{"formula": "Be4SeTe3", "sg": "P-4m2", "xc": "DFT (PBEsol)", "average electron effective mass [m0]": 0.36}
{"formula": "SnSe₂", "case": "2D form", "xc": "optB88-vdW", "ionization energy [eV]": 6.27}
{"formula": "BiSb₃Te₆", "sg": "R3m", "case": "-3% biaxial strain in the (0001) plane", "xc": "PBE+D3(BJ)", "volume per atom [Å3/atom]": 31.0}
{"formula": "Si₂C₃", "sg": "R3m", "case": "at 6 GPa", "xc": "Tersoff (force field)", "remark": "doubtful: it relaxed to a cell whose proportions differ from the given one's by over 8%", "volume per atom [Å3/atom]": 9.9}
{"formula": "PbRuO₃", "sg": "Pm3̄m", "xc": "DFT (PBEsol)", "density of states N(E) averaged over approximately EF ± 0.2 eV [states/eV per atom]": 0.590, "spin polarization ratio near the Fermi energy [%]": -1.76, "maximum atom-resolved spin moment [μ_B]": 0.997}
{"formula": "SrSnTi₂O₆", "sg": "Fm3̄m", "xc": "r2SCAN meta-GGA", "calculated minimum direct band gap [eV]": 1.858}
{"formula": "In4As3P", "sg": "P-43m", "xc": "DFT-LDA", "lattice constant a [Å]": 5.977, "density ρ [g/cm^3]": 5.560, "mean nearest-neighbor separation [Å]": 2.567}
{"formula": "AgCd2CCl", "sg": "Imma", "case": "Cm order", "xc": "r2SCAN+D3(BJ)-ATM", "volume per atom [Å3/atom]": 18.3}
{"formula": "Cd5S3SeTe", "sg": "R3m", "xc": "Stillinger-Weber (force field)", "volume per atom [Å3/atom]": 27.0}
{"formula": "KLiHI", "sg": "P4mm", "case": "+1.5% biaxial strain in the (100) plane", "xc": "DFT (PBE)", "remark": "doubtful", "directionally averaged hole effective mass (harmonic mean) [m0]": 0.707}
{"formula": "Ga₄Se₃S", "sg": "P3m1", "xc": "PBEsol+D3(BJ)", "formation enthalpy [eV/atom]": -0.61}
{"formula": "LaIr₃", "sg": "R3̄m", "xc": "r2SCAN meta-GGA", "volume per atom [Å3/atom]": 18.6}